Simulation summary

[PBEsol] K2NiF4-type Ca2SiO4, biaxially strained by -1% in the (100) plane (remark: without LO-TO splitting): ω_max(Γ) = 777 cm^-1
[HSE06] Ta3PtN [Pm-3m], with the lattice vectors of V3PtN (remark: without LO-TO splitting): ω_max(Γ) = 955 cm^-1
[PBEsol] CsNaZn2P2 [P-3m1]: incompressibility = 42 GPa
[PBEsol] YZn2Ge [P4/mmm], +2.4% biaxial strain in the (001) plane: DOS near EF (about ±0.2 eV) = 0.298 states/eV per atom, ⟨vF⟩ = 8.775 10⁵ m/s, strain energy per atom = 12.04 meV atom⁻¹, average in-plane stress (tensile positive) = 4.230 GPa